* NaYSi<sub>2</sub>O<sub>4</sub>(OH)<sub>4</sub> (I-4, No. 82): r2SCAN+rVV10 energy of formation -2.38 eV/atom
* CdCr(BF4)2 (P-1): r2SCAN+rVV10 energy of formation -2.62 eV/atom
* Tm<sub>2</sub>BeSiO<sub>6</sub> (P2<sub>1</sub>/c, No. 14): PBE shear modulus 91 GPa, Young's modulus 235 GPa
* AgTeO<sub>3</sub> (P2<sub>1</sub>/m, No. 11): HSE06 volume 14.0 Å³/atom
* Lu<sub>3</sub>O<sub>4</sub>Cl (Cmcm, No. 63): PBE volume 14.8 Å³/atom
* chalcopyrite copper iron sulfide: PBE net moment 0.00 μB/atom
* Hf<sub>3</sub>Ir<sub>2</sub>Pt<sub>13</sub>Sn<sub>2</sub> (P4/mmm, No. 123): PBE density 18.67 g/cm³, cohesive energy 6.35 eV/atom, states at Fermi level 0.34 per eV per atom
* Ba1 O8 P2 Th1 (C2/c, No. 15): r2SCAN+rVV10 density 5.82 g/cm³, energy above competing phases -62 meV/atom, cohesive energy 6.48 eV/atom
* Ca2Fe3O7 (R3m): r2SCAN+U volume 16.0 Å³/atom
* Ba<sub>2</sub>InBS<sub>5</sub> (Pmc2<sub>1</sub>, No. 26): r²SCAN calculated band gap 2.26 eV
* Li2CrVO4 (R-3m): r2SCAN+U volume 8.8 Å³/atom
* Ru<sub>2</sub>ReGa (Fm-3m, No. 225): r²SCAN bulk modulus 272 GPa
* BeB2C2 (Cc): a learned potential, Reuss's bound at 300 K, on a structure that the potential relaxed and DFT didn't Reuss bulk modulus at 300 K by a learned potential 135.8 GPa
* Rb<sub>2</sub>Cu<sub>5</sub>S<sub>6</sub> (P-4m2, No. 115): r²SCAN calculated band gap 0.00 eV
* orthorhombic barium disilicide (Pnma, No. 62): r²SCAN density 3.63 g/cm³, energy above competing phases -30 meV/atom, cohesive energy 4.25 eV/atom; vs expt.: density 3.68 g/cm³ (orthorhombic BaSi2 type)
* D019 Co<sub>3</sub>Pt: PBEsol net moment 1.39 μB/atom
* Hf<sub>2</sub>ZrO<sub>6</sub> (P-31m, No. 162): r2SCAN+D4 density 7.09 g/cm³
* arsenic trioxide (As<sub>2</sub>O<sub>3</sub>) (Fmm2, No. 42): r2SCAN+D4 density 3.49 g/cm³; vs expt.: As2O3 (phase not stated): density 3.865 g/cm³ (289 K, specific gravity 60/60 F)
* KPt2Cu3 (P6/mmm): r²SCAN volume 17.0 Å³/atom
* NaAgCdSe<sub>2</sub> (P3m1, No. 156): HSE06 calculated least direct gap 0.74 eV
* TiTa<sub>3</sub>O<sub>6</sub> (R-3, No. 148): PBE volume 13.3 Å³/atom
* Sc<sub>6</sub>NiSi<sub>2</sub> (P-62m, No. 189): PBE volume 19.9 Å³/atom
* SrNiRh (Imma, No. 74): r²SCAN density 7.75 g/cm³, cohesive energy 4.10 eV/atom, states at Fermi level 0.70 per eV per atom
* CsCu2I3 (Cmcm): r²SCAN density 4.96 g/cm³, energy above competing phases 7 meV/atom, cohesive energy 2.78 eV/atom; vs expt.: density 5.01 g/cm³ (single crystal)